Calculated properties

Q: What does r2SCAN+U give for orthorhombic LaCeLu$_2$O$_6$ in Pmc2$_1$ (remark: the magnetic order is undecided)?
A: The maximum magnetic moment on an individual atom is 0.94 μ_B, the spontaneous magnetization is 0.08 T and the energy advantage of parallel spin alignment over the best alternative arrangement is 0.0 meV per magnetic atom.

Q: What does r2SCAN+rVV10 give for hexagonal Zr$_5$Sb$_4$ in P6$_3$/mcm?
A: The ρ is 7.90 g/cm³, the cohesive energy (E$_{coh}$) is 5.37 eV atom⁻¹ and the N(E$_F$) is 0.689 per eV per atom.

Task: estimate the DFT (r2SCAN) result for ScPt2Ge in Pnma.
Answer: rigidity modulus 55.4 GPa and Young modulus 149 GPa

Task: estimate the DFT (r2SCAN) result for orthorhombic UNiSi$_3$ in Cmmm (no spin).
Answer: formation energy from the elements -0.39 eV atom⁻¹